Computed values

Formula & System & Method & Remark & Areal density of contacts from the film's F to the electrode's Ru [per nm²] & Shortest length of contacts from the film's F to the electrode's Ru [Å] & Mean length of contacts from the film's F to the electrode's Ru [Å] & Areal density of contacts from the film's O to the electrode's Ru [per nm²] & Shortest length of contacts from the film's O to the electrode's Ru [Å] & Mean length of contacts from the film's O to the electrode's Ru [Å] \\
\hline
ferroelectric o-phase (Pca21) Hf0.5Zr0.5O2 (111) layer between two grounded Ru (0001) contacts & 6 cation planes thick, ordered alloy, hcp Ru strained to fit the film, abrupt single-domain model, polarization counted from cubic fluorite, with 1/2 O removed and 1/2 F added for each outermost cation at its top interface, polarized away from the top interface, at the interface that the polarization points away from & r2SCAN+rVV10 & not checked against measurements & 2.2 & 2.09 & 2.09 & 6.6 & 2.10 & 2.28 \\